According to PET-OMat-S (machine-learned potential), a (001)-oriented surface of Bi₂In₂Ni₃ in #12 (thickness t = 10.4 Å) has a surface energy of 0.7 J/m².

According to r²SCAN, In replacing Sn (InSn) (next to 4 Sn) in ordered Sn₀.₅Ge₀.₃Si₀.₂ in #8 (1 of 15 replaced) has a lattice constant a of 7.390 Å, a lattice constant b of 4.268 Å, a lattice constant c of 17.97 Å, a mean distance from the doped site to its 4 nearest neighbours of 2.747 Å and a change in volume per atom of -0.422 %.

According to PBEsol, a (11-20)-oriented surface of ordered Sn₀.₅Si₀.₅C in #156 (thickness t = 5.0 Å) has an ionization potential of 4.7 eV.

At the revPBE level, Cd2HfSnO6 in Cm shows an energy of mixing from CdSnO3 and CdHfO3 in the C2/m structure of 6.649 meV/atom.

According to HSE03, Bi₃SbTe₆ in #8 has a calculated smallest direct gap of 0.347 eV.

According to HSE06, a (110)-oriented surface of half-Heusler PtTiGe (thickness t = 10.5 Å) has an ionization potential of 4.5 eV.

According to PBE+D3(BJ), a (100)-oriented surface of Rb₂S₃ in #36 (thickness t = 3.8 Å) has an electron affinity of 2.4 eV.

At the MACE-MPA-0+D3(BJ) (machine-learned potential) level, NbTaYLaO₈ in #5 shows a bulk modulus of 139 GPa.